First-principles data

Compound  Symmetry  System  Method  Remark  γ_surf [J m-2]
hexagonal VNi₂Be  P6₃/mmc  (11-22)-oriented surface, treated as non-magnetic  PBEsol  -  2.70
tetragonal ReAg₆Al₂  I4/mmm  (109)-oriented surface  PBEsol  -  1.22
triclinic FeW₄(N₃)₂₃NF  P1  (010)-oriented surface  r²SCAN+rVV10  -  0.52
hexagonal Au₄Bi₂Sb₃  P6₃/mmc  (0001)-oriented surface  r²SCAN+D4  -  0.44
VRu3Ir3  P63/m  (0001) surface  r2SCAN  -  2.75
Ba4Ag3Si20  R3c  (0001) surface  r2SCAN  -  0.95
tetragonal La₇Pt₂₀B₈  I4/mmm  (112)-oriented surface  r2SCAN  -  1.39
monoclinic ordered OsGa₀.₅Al₁.₅  C2  (110)-oriented surface  r²SCAN+rVV10  may be polar  2.42
trigonal Cs₂Cu₃Au₃S₄  P-3m1  (11-21)-oriented surface  r²SCAN+rVV10  may be polar  0.64
LaNi2Ir3  P6/mmm  (30-31) surface, no spin  PBEsol  -  2.33
tetragonal Sc₃Cu₅  P4/mmm  (111)-oriented surface  PBEsol  -  1.57
LiAlGeO4  P4122  (210) surface  r2SCAN  -  1.51
orthorhombic GdWN₃  Pna2₁  (010)-oriented surface  r2SCAN  -  1.53
infinite-layer CaCuO₂  -  (112)-oriented surface  r2SCAN  may be polar  1.82
YZrNi2  Pmn21  (010) surface, no spin  r2SCAN  -  1.33
cubic VTc₂Ga  Fm-3m  (221)-oriented surface  r²SCAN+rVV10  -  2.89
Li2GdSiN3  C2/m  (20-1) surface  r²SCAN+rVV10  -  0.97
tetragonal Y₂BiO₂  I4/mmm  (105)-oriented surface  r2SCAN  -  1.04
AlTaMoO6  P21/c  (10-2) surface  r²SCAN+rVV10  -  1.91
PbHg5Cd12Se6S12  Cm  (010) surface  r²SCAN+rVV10  -  0.36
tetragonal ScGa₃Al₂  P4/mmm  (112)-oriented surface  r2SCAN  perhaps lowered by a distortion  0.89
YRh2  Fd-3m  (331) surface  r2SCAN  -  1.89
Rb2BrClF8  Immm  (101) surface  r2SCAN  -  0.17
YCl2  P63/mmc  (0001) surface  r²SCAN+D4  -  0.08
monoclinic SrLaMgHfO₅F  P2₁  (11-1)-oriented surface  r2SCAN  -  1.15
monoclinic ordered Mg₀.₂Cd₀.₈O  C2/m  (101)-oriented surface  r2SCAN  -  0.78
cubic ordered Na₀.₈₇₅Li₀.₁₂₅  Fm-3m  (311)-oriented surface  r2SCAN  -  0.27
hexagonal MoOsB₄  P-6m2  (10-10)-oriented surface  r2SCAN  -  2.78
orthorhombic KThCuPo₃  Cmcm  (010)-oriented surface  r²SCAN+rVV10  -  0.28
cubic CaPbCu₆Al₈O₂₄  Pm-3  (210)-oriented surface  r2SCAN  may be polar  1.54
hexagonal LaPt₂Al  P6₃/mmc  (11-24)-oriented surface  r2SCAN  -  1.28
Ba2Cu2Te  R-3m  (10-11) surface  r2SCAN  perhaps lowered by a distortion  0.55